DFT results

Pd5Ni2 in I4/mmm, (100) face, 6.7 Å thick layer by LDA (remark: doubtful: it includes the strain energy of another functional's geometry) => E_surf 2.41 J/m^2
Co3Al in Fm-3m, (110) face, 4.0 Å thick layer by HISS (remark: doubtful: it includes the strain energy of another functional's geometry) => E_surf 1.79 J/m^2
Mg3Y3PtSi2 in P-62m, (10-10) surface, 6.2 Å film by r2SCAN+SOC => E_surf 1.38 J/m^2
BaOsCoO6 in P312, (11-20) face, 10.2 Å thick layer by r²SCAN => E_surf 0.67 J/m^2